Calculated properties

BaSr2Mg3O6 [C2]
functional: HSE
conduction-band effective mass: 0.41 mₑ

BaY2Se3 [P-3m1], ordered P-3m1 structure
functional: HSE
remark: doubtful: it includes the strain energy of another functional's geometry
heat of formation: -2.05 eV atom⁻¹

Nb2Co [P-3m1], (0001) plane strained biaxially by -3%
functional: WC
mean atomic volume: 14.7 Å³ per atom

Pd3In [Pm-3m], +3.6% biaxial strain in the (110) plane
functional: HSE
density of states within about 0.2 eV of the Fermi energy: 0.398 states/eV per atom
mean Fermi speed: 6.496 10⁵ m/s

NaCuS [P63/mmc]
functional: PET-MAD-S 1.6 (machine-learned potential)
mean atomic volume: 17.6 Å³ per atom

HgO [Pm-3m]
functional: r²SCAN
density of states within about 0.2 eV of the Fermi energy: 0.462 states/eV per atom
mean Fermi speed: 1.768 10⁵ m/s

hexagonal beta-CuCNS, sheared by +1.12% between the [0001] and [11-20] axes
functional: PBEsol+D3(BJ)
conduction-band effective mass: 0.84 mₑ

GaInPAs [Pmm2], at p = 2 GPa
functional: QSGW
computed energy band gap: 1.64 eV

Ge2OF2 [P42/nmc]
functional: r²SCAN
remark: doubtful: it relaxed to a cell whose proportions differ from the given one's by over 8%
harmonic mean of the directional hole effective masses: 1.081 mₑ

Pd2Ge3 [P63/mmc]
functional: HSEsol
density of states within about 0.2 eV of the Fermi energy: 0.272 states/eV per atom

Ni2BC [P-1]
functional: r²SCAN
remark: doubtful
energy relative to the ordered Amm2 structure: -4.779 meV atom⁻¹

antiperovskite Sc3InN [Pm-3m], +0.5% uniaxial strain along [001]
functional: AM05
reflectivity at 589 nm: 52.60 %
refractive index at 589 nm: 4.162
optical extinction coefficient at a wavelength of 589 nm: 2.911
refractive index at 193 nm: 1.127
optical extinction coefficient at a wavelength of 193 nm: 2.037

KCu2PSe4 [I222]
functional: r²SCAN
D_calc: 4.183 g/cm3
average nearest-neighbor distance: 2.394 Å
lattice constant a: 6.331 Å
unit cell dimension b: 7.638 Å
unit-cell edge length c: 8.424 Å
average Cu-site bond length (2 nearest neighbors): 2.296 Å

Mg5Zr4 [I4/mmm], (110) plane strained biaxially by +1%
functional: r²SCAN
lattice constant a: 9.812 Å
unit-cell edge length c: 4.297 Å
D_calc: 3.905 g/cm3
average nearest-neighbor distance: 3.101 Å
shortest Zr–neighbor distance in the first coordination shell: 3.083 Å
first-shell Zr bond distance (max.): 3.330 Å

MoRu3Ni2 [Amm2], uniaxial strain ε = +1% along [100]
functional: rev-vdW-DF2
mean atomic volume: 13.2 Å³ per atom

ZrTiPd2Si2 [P-4m2]
functional: N12
compression modulus: 157 GPa

In2GaS [Cmcm], -3% (010) biaxial strain, out-of-plane dimension fixed
functional: r2SCAN+SOC
density of states within about 0.2 eV of the Fermi energy: 0.313 states/eV per atom

TiNb3Se8 [P-3m1]
functional: r2SCAN+D3(BJ)
heat of formation: -1.04 eV atom⁻¹

Au3AsS4 [I-42m]
functional: PET-OMAD-S (machine-learned potential)
minimum optical phonon frequency ω_min at the Γ point (imaginary modes negative): -30.69 1/cm

Ag2InBiI6 [R3]
functional: mBEEF
harmonic mean of the directional hole effective masses: 0.365 mₑ

HgSn2Se3 [I4/mmm]
functional: TASK
reflectivity at 589 nm: 49.45 %
refractive index at 589 nm: 4.243
optical extinction coefficient at a wavelength of 589 nm: 2.466
refractive index at 193 nm: 1.091
optical extinction coefficient at a wavelength of 193 nm: 1.674

Cd8SeTe7 [Pmm2], on the lattice of Hg8SeTe7
functional: GGA-PBEsol
computed energy band gap: 0.49 eV

FeCo3Pd4Ni6 [Pm]
functional: HSE
remark: doubtful: the cell isn't fully relaxed
density of states within about 0.4 eV of the Fermi energy: 0.318 states/eV per atom
electron spin polarization in an energy window around EF: -27.95 %
highest spin moment of any atom: 3.457 μB

Ga3Al3N4Sb2 [P3m1]
functional: MACE-MPA-0 (machine-learned potential)
mean atomic volume: 16.3 Å³ per atom